Calculated properties

Within r²SCAN on r²SCAN+rVV10 geometries, a (11-20) slab in vacuum with 10 cation layers cleaved from bulk wurtzite GaN (space group P6_3mc) (HCl adsorbed on both faces, 1 per 29 Å² on each) (remark: not checked against measurements; sensitive to the arrangement of H) is found to have a magnitude of the difference between its faces' vacuum levels of 0.00 eV. An N atom (in C6H18N3Sn; bonded to 2 C and Sn; accepting an H bond from N; one of 3 alike) of the adsorbed product of the step N-H* + Sn(NMe2)4 → N-Sn(NMe2)3* + HNMe2 on β-Si3N4(0001) surface with 6.0 NH2 and 6.0 NH groups per nm² (surface coverage 0.67 nm⁻²) was studied in PBEsol ΔSCF on r²SCAN+rVV10 geometries (remark: its lab check passed, but had no case like this; the product may have lower forms), where its core-level N 1s binding energy (from the vacuum level of the adsorbate-free surface, calibrated to one measured line) equals 402.54 eV and its core-level N 1s binding-energy shift (relative to the substrate's own line) equals 1.99 eV. Within r²SCAN+rVV10, Pt2 cluster on Ir(111) (no reaction with the surface) (remark: this method missed its lab check) is found to have an energy of the heaped or upright form less the flat-lying form of 2.64 eV. Within r²SCAN+rVV10, RuO4 adsorbed on a full inhibitor layer of butanoic acid (bound by nPrCOOH → C4H7O2* + ½ H2; 6.1 per nm²), less one molecule per cell, on bare Cu(111) (1.48 nm² cell) (remark: not checked against measurements; it binds more strongly between the inhibitors; the adsorbed precursor is ionized, so this holds only at about one per cell) is found to have a molecular adsorption energy (negative if bound) of -1.01 eV.